crystal & symmetry & case & theory & remark & result \\
\hline
carbon & - & freestanding sheet, in-plane uniaxial ε = +1%, ⊥ shortest lattice translation & GGA-PBE & doubtful: the k-mesh, or the interpolation on it, may be too coarse & strain energy 1.710 meV per atom; σ2D (uniaxial, tensile positive) 2.903 N/m \\
yttrium monoaluminate & R3̄c & under biaxial strain of +2.25% in the (0001) plane, other dimensions fixed & GGA-PBEsol & - & strain energy 15.93 meV per atom; average in-plane normal stress (+ tensile, − compressive) 11.19 GPa \\